Simulation summary

r²SCAN predicts that tetragonal CdNa2OTe in P4/mmm has a median energy of optical transitions of 4.090 eV.

mBJ predicts that tetragonal BiCaO2I in I4mm has a median energy of optical transitions of 6.837 eV.

r²SCAN predicts that tetragonal Lu2Sr3O5Te in P4/mmm has a median energy of optical transitions of 6.800 eV.

RS-DDH gives RbCs2OCl in P4/mbm a median energy of optical transitions of 12.52 eV.

WC predicts that KBaSb in P4/nmm has a median energy of optical transitions of 2.790 eV.

r²SCAN gives orthorhombic CsIO3 in Pmn2_1 a median energy of optical transitions of 8.740 eV.

r²SCAN gives rhombohedral Al2CuNaO4 in R-3m (superlattice period 2 + 2) a median energy of optical transitions of 10.83 eV.

AM05 gives tetragonal MgRbCsSe2 in I-4m2 a median energy of optical transitions of 4.543 eV.

r²SCAN predicts that rhombohedral RbYO2 in R-3m has a median energy of optical transitions of 9.139 eV.

TASK gives tetragonal Li2NaKSe2 in P4mm a median energy of optical transitions of 8.342 eV.

GGA-PBEsol predicts that LiO in P42/mnm has a median energy of optical transitions of 9.285 eV.

MS0 predicts that cubic IrKRb2O6 in Fm-3m has a median energy of optical transitions of 2.057 eV.

AK13 gives tetragonal ordered Mg0.5Hg0.5F2 in P4/mmm a median energy of optical transitions of 13.19 eV.

r²SCAN predicts that tetragonal Mg2SrSb2 in I4/mmm (lattice parameters set to SrMg2Bi2 values) has a median energy of optical transitions of 3.408 eV.

G0W0+BSE gives cubic ScNaRb2Cl6 in Fm-3m a median energy of optical transitions of 11.26 eV.

HSE06+BSE gives tetragonal Ag2CaSe2 in I4/mmm (lattice parameters set to SrAg2Se2 values) a median energy of optical transitions of 3.393 eV.

HSE06+BSE gives tetragonal Sn2MgS2Se in I4/mmm (lattice parameters set to MgPb2S2Se values) a median energy of optical transitions of 2.970 eV.